DFT results

Crystal	Space group	System	Functional	Result	measured
rhombohedral CsK$_2$Ag$_3$Sb$_2$	#166	on the lattice of RbK2Ag3Sb2	HSE	calculated minimum direct energy gap 1.609 eV	-
Rb3CdH5	I4/mcm	+2.4% biaxial strain in the (001) plane, other dimensions held	r²SCAN	elastic strain energy 2.282 meV per atom; mean in-plane stress σ<sub>∥</sub> (positive = tensile) 0.675 GPa	-
cubic perovskite cesium magnesium chloride	-	-	MS-PBEl	m<sub>e</sub>* 0.38 m0	-
In<sub>6</sub>AlN<sub>6</sub>Sb	R3m	-	r²SCAN	density of states within about 0.4 eV of the Fermi energy 0.121 states/eV per atom	-
cubic ZrPt<sub>3</sub>	-	-	DFT-LDA	heat of formation -1.1 eV per atom	ZrPt3 (P63/mmc): formation enthalpy = -552 kJ/mol (298 K)
InScCu<sub>2</sub>O<sub>2</sub>Te<sub>2</sub>	P4mm	P = 5 GPa	HSE	volume 17 Å^3/atom	-
BaRh2Sn	R-3m	+1.5% uniaxial strain along [0001]	GGA-PBEsol	volume 25 Å^3/atom	-
hexagonal LiO	P63/mmc	-1% biaxial strain in the (11-20) plane	r²SCAN	static dielectric constant 8	-
AgNaSn<sub>2</sub>Br<sub>6</sub>	R3	at the lattice parameters of AgNaSn<sub>2</sub>Cl<sub>6</sub>	r²SCAN	lowest Γ-point phonon frequency excluding acoustic modes (imaginary reported as negative) 31.55 cm⁻¹	-
K<sub>2</sub>AlGaS<sub>4</sub>	C2	-	TPSSh	calculated VBM–CBM gap 4.3 eV	-
BaGeP<sub>2</sub>	I-42d	-	r²SCAN	m<sub>e</sub>* 0.36 m0	-
Hf<sub>2</sub>TaSn	Cmcm	-	HISS	calculated VBM–CBM gap 0.0 eV	-